Calculated properties

With r²SCAN, we obtain for a tetragonal Ti4NO(100) slab (I4_1md, #109) (thickness t = 10.4 Å) a nearest-neighbor distance averaged over all atoms of 2.037 Å, a slab thickness between the outermost nuclei of 9.555 Å and a smallest interatomic separation of 1.971 Å.
Calculations on an orthorhombic MgHg2SSe2(010) slab (Cmc2_1, #36) (thickness t = 10.9 Å) with HSE yield a nearest-neighbor distance averaged over all atoms of 2.506 Å, a slab thickness between the outermost nuclei of 9.110 Å and a smallest interatomic separation of 2.353 Å.
With GGA-PBEsol, we obtain for a rhombohedral Ru2Co2NiAl5(11-20) slab (R-3m, #166) (thickness t = 8.2 Å) a nearest-neighbor distance averaged over all atoms of 2.458 Å, a slab thickness between the outermost nuclei of 6.378 Å and a smallest interatomic separation of 2.416 Å.
Calculations on a trigonal ZrTiNb2N4(11-20) slab (P3m1, #156) (thickness t = 4.5 Å) with r²SCAN yield a nearest-neighbor distance averaged over all atoms of 2.012 Å, a slab thickness between the outermost nuclei of 3.044 Å and a smallest interatomic separation of 1.890 Å.
Calculations on a sheet of rhombohedral Ge2SeTe (R3m, #160) (1L nanosheet) with rev-vdW-DF2 yield a nearest-neighbor distance averaged over all atoms of 2.680 Å, a vertical height h between the lowest and highest atoms of 5.348 Å and a lattice parameter a of 3.915 Å.
With r²SCAN, we obtain for a rhombohedral Y4Rh2Au(10-11) slab (R-3m, #166) (thickness t = 4.1 Å) a nearest-neighbor distance averaged over all atoms of 2.687 Å, a slab thickness between the outermost nuclei of 3.278 Å and a smallest interatomic separation of 2.627 Å.
Calculations on the (010) surface of Ta2WMo2 (Fmm2) (4.6 Å film) with r²SCAN yield a nearest-neighbor distance averaged over all atoms of 2.609 Å, a slab thickness between the outermost nuclei of 2.334 Å and a smallest interatomic separation of 2.494 Å.
With r²SCAN, we obtain for a rhombohedral Y5N(11-20) slab (R-3m, #166) (thickness t = 6.9 Å) a nearest-neighbor distance averaged over all atoms of 2.846 Å, a slab thickness between the outermost nuclei of 5.458 Å and a smallest interatomic separation of 2.201 Å.